First-principles data

[r²SCAN on r²SCAN+rVV10 geometries] pristine α-Al2O3(0001), reacted CF3COOH (split into C2F3O2 (on Al) and H (on O)), coverage 0.73 per nm² (remark: other products may be lower): shift of the vacuum level by the adsorbate (relative to the adsorbate-free surface) = 0.36 eV
[r²SCAN on r²SCAN+rVV10 geometries] hydroxylated monoclinic HfO2(-111) surface (2.3 terminal OH/nm², 2.3 bridging OH/nm²), reacted SiCl2 (split into ClSi (on Hf and O) and Cl (on Hf)), coverage 0.76 per nm² (remark: other products may be lower): shift of the vacuum level by the adsorbate (relative to the adsorbate-free surface) = 0.32 eV
[r²SCAN on r²SCAN+rVV10 geometries] clean a-InGaZnO4 slab, intact adsorbed TiCl4, coverage 0.86 per nm² (remark: one small patch, and a learned potential made the glass): shift of the vacuum level by the adsorbate (relative to the adsorbate-free surface) = 0.25 eV
[r²SCAN on r²SCAN+rVV10 geometries] clean MgO(100) slab, intact adsorbed trisilylamine, coverage 0.71 per nm² (remark: at best metastable, as a reacted form is lower): shift of the vacuum level by the adsorbate (relative to the adsorbate-free surface) = 0.48 eV
[r²SCAN on r²SCAN+rVV10 geometries] bare GaN(10-10), reacted acetic acid (split into C2H3O2 (on Ga) and H (on N)), coverage 1.01 per nm² (remark: other products may be lower): shift of the vacuum level by the adsorbate (relative to the adsorbate-free surface) = -0.68 eV
[r²SCAN on r²SCAN+rVV10 geometries] pristine p(2×2)-reconstructed Si(100) with buckled dimers, intact adsorbed Pt(MeCp)Me3, coverage 0.85 per nm² (remark: partly dissociated, with a bond stretched by over 18%; at best metastable, as a reacted form is lower): shift of the vacuum level by the adsorbate (relative to the adsorbate-free surface) = -0.72 eV
[r²SCAN on r²SCAN+rVV10 geometries] uncovered (100) face of Si0.5Ge0.5, reconstructed into asymmetric dimers with primitive (2×2) periodicity, reacted HCl (split into Cl (on Si) and H (on Ge)), coverage 0.82 per nm² (remark: one random arrangement of the alloy; other products may be lower): shift of the vacuum level by the adsorbate (relative to the adsorbate-free surface) = 0.09 eV
[r²SCAN on r²SCAN+rVV10 geometries] α-cristobalite SiO2(101) slab with single (Q3) silanols at a coverage of 4.9 nm⁻², adsorbed product of the step O-HfI3* + NH3 → O-HfI2(NH2)* + HI (earlier: HfI4 binds at O-H and loses I as HI), coverage 0.61 per nm² (remark: the product may have lower forms): shift of the vacuum level by the adsorbate (relative to the adsorbate-free surface) = 0.17 eV
[r²SCAN on r²SCAN+rVV10 geometries] bare anatase TiO2(101), intact adsorbed MeOH, coverage 0.86 per nm²: shift of the vacuum level by the adsorbate (relative to the adsorbate-free surface) = -0.63 eV
[r²SCAN on r²SCAN+rVV10 geometries] clean AlN(10-10) slab, intact adsorbed InMe3, coverage 1.08 per nm² (remark: partly dissociated, with a bond stretched by over 18%; at best metastable, as a reacted form is lower): shift of the vacuum level by the adsorbate (relative to the adsorbate-free surface) = -0.41 eV
[r²SCAN on r²SCAN+rVV10 geometries] hydroxylated monoclinic ZrO2(001), with 7.5 bridging OH per nm², adsorbed product of the step O-H* + HfCl4 → O-HfCl3* + HCl, coverage 0.93 per nm² (remark: the product may have lower forms): shift of the vacuum level by the adsorbate (relative to the adsorbate-free surface) = 1.12 eV